| formula | symmetry | method | enthalpy of formation [eV/atom] |
|---|---|---|---|
| GeMoCS | P-6m2 | DFT (PBE) | 0.3 |